Computed values

GGA-PBE run on wurtzite ZnS in P63mc, started as wurtzite finished: total energy with respect to the P63mc structure (form 1) = 1.54 meV per atom